Simulation summary

Task: estimate the PBEsol+DMFT result for the (100) surface of RbMnP (P4/nmm) (13.4 Å film).
Answer: largest long-lived d-shell local moment in the paramagnetic state 3.062 μB and largest instantaneous d-shell magnetic moment 3.303 μB

Q: What does PBEsol+DMFT give for a (100) slab of Rb3NiO2 (about 9 Å thick, with Cs for the outermost Rb)?
A: The largest long-lived d-shell local moment in the paramagnetic state is 1.027 μB and the largest instantaneous d-shell magnetic moment is 1.179 μB.

Q: What does PBEsol+DMFT give for a neutral Ni vacancy in Fe7Pt3Ni2 (P2/m) (24-atom cell)?
A: The largest long-lived d-shell local moment in the paramagnetic state is 2.405 μB and the largest instantaneous d-shell magnetic moment is 2.695 μB.

Task: estimate the PBEsol+DMFT result for a (010) slab of MnCr2TaO8 (about 10 Å thick (on the ordered crystal's own axes), with Se for the outermost O).
Answer: largest long-lived d-shell local moment in the paramagnetic state 3.038 μB and largest instantaneous d-shell magnetic moment 3.254 μB

Task: estimate the PBEsol+DMFT result for Mg2MnPd3 (P-3m1) (remark: not the ground state).
Answer: largest long-lived d-shell local moment in the paramagnetic state 3.829 μB and largest instantaneous d-shell magnetic moment 3.905 μB

Q: What does PBEsol+DMFT give for a (100)-oriented Cu2InFeSe4 surface (I-42m) (8.5 Å film)?
A: The largest long-lived d-shell local moment in the paramagnetic state is 3.060 μB and the largest instantaneous d-shell magnetic moment is 3.194 μB.

Task: estimate the PBEsol+DMFT result for a Mn substitutional on Cr in NiCr2Te4 (I41/amd) (1 in 8).
Answer: largest long-lived d-shell local moment in the paramagnetic state 3.220 μB and largest instantaneous d-shell magnetic moment 3.462 μB

Q: What does PBEsol+DMFT give for a (001) film of MnGaSn (about 12 Å thick)?
A: The largest long-lived d-shell local moment in the paramagnetic state is 2.587 μB and the largest instantaneous d-shell magnetic moment is 3.013 μB.

Q: What does PBEsol+DMFT give for a neutral Cr vacancy in CrPt5As (P4/mmm) (28-atom cell)?
A: The largest long-lived d-shell local moment in the paramagnetic state is 3.544 μB and the largest instantaneous d-shell magnetic moment is 3.777 μB.

Task: estimate the PBEsol+DMFT result for TaMo7 (P4/mmm).
Answer: largest long-lived d-shell local moment in the paramagnetic state 0.080 μB and largest instantaneous d-shell magnetic moment 1.754 μB

Q: What does PBEsol+DMFT give for FeCo2 (C2/m)?
A: The largest long-lived d-shell local moment in the paramagnetic state is 2.162 μB and the largest instantaneous d-shell magnetic moment is 2.535 μB.

Q: What does PBEsol+DMFT give for a (10-10) slab of Sc3Ga (about 11 Å thick, with Fe for the outermost Sc)?
A: The largest long-lived d-shell local moment in the paramagnetic state is 2.273 μB and the largest instantaneous d-shell magnetic moment is 2.575 μB.

Q: What does PBEsol+DMFT give for Pd3Se4 (R-3m)?
A: The largest long-lived d-shell local moment in the paramagnetic state is 0.017 μB and the largest instantaneous d-shell magnetic moment is 0.960 μB.

Q: What does PBEsol+DMFT give for a (100) slab of MoFePtNi (about 7 Å thick, with Cr for the outermost Fe)?
A: The largest long-lived d-shell local moment in the paramagnetic state is 4.165 μB and the largest instantaneous d-shell magnetic moment is 4.287 μB.

Q: What does PBEsol+DMFT give for a (100)-oriented MnGaAl2 surface (I4/mmm) (5.6 Å film)?
A: The largest long-lived d-shell local moment in the paramagnetic state is 3.379 μB and the largest instantaneous d-shell magnetic moment is 3.544 μB.

Q: What does PBEsol+DMFT give for HfZr2TiN2 (Amm2)?
A: The largest long-lived d-shell local moment in the paramagnetic state is 0.072 μB, the largest instantaneous d-shell magnetic moment is 1.503 μB and the quasiparticle mass renormalisation is 1.055.

Q: What does PBEsol+DMFT give for an As substitutional on Si in HfMnSi (Pnma) (25% As)?
A: The largest long-lived d-shell local moment in the paramagnetic state is 1.863 μB and the largest instantaneous d-shell magnetic moment is 2.573 μB.

Q: What does PBEsol+DMFT give for HfZrIrNi (F-43m)?
A: The largest long-lived d-shell local moment in the paramagnetic state is 0.094 μB, the largest instantaneous d-shell magnetic moment is 1.018 μB and the quasiparticle mass renormalisation is 1.120.

Q: What does PBEsol+DMFT give for Rh3CoGa4 (P4/mmm)?
A: The largest long-lived d-shell local moment in the paramagnetic state is 0.362 μB, the largest instantaneous d-shell magnetic moment is 1.423 μB and the quasiparticle mass renormalisation is 1.408.

Task: estimate the PBEsol+DMFT result for La3CoGaS7 (P63).
Answer: largest long-lived d-shell local moment in the paramagnetic state 2.775 μB and largest instantaneous d-shell magnetic moment 2.828 μB

Q: What does PBEsol+DMFT give for MnRhCoGe (F-43m)?
A: The largest long-lived d-shell local moment in the paramagnetic state is 3.679 μB and the largest instantaneous d-shell magnetic moment is 3.813 μB.

Q: What does PBEsol+DMFT give for a Ba substitutional on La in rhombohedral perovskite LaCuO3 (1 in 8)?
A: The largest long-lived d-shell local moment in the paramagnetic state is 0.063 μB and the largest instantaneous d-shell magnetic moment is 0.933 μB.

Task: estimate the PBEsol+DMFT result for Ba2Pd4SnSb3 (C222).
Answer: largest long-lived d-shell local moment in the paramagnetic state 0.024 μB and largest instantaneous d-shell magnetic moment 0.673 μB

Task: estimate the PBEsol+DMFT result for TaMn4Cd (F-43m).
Answer: largest long-lived d-shell local moment in the paramagnetic state 0.843 μB, largest instantaneous d-shell magnetic moment 2.172 μB and quasiparticle mass renormalisation 1.975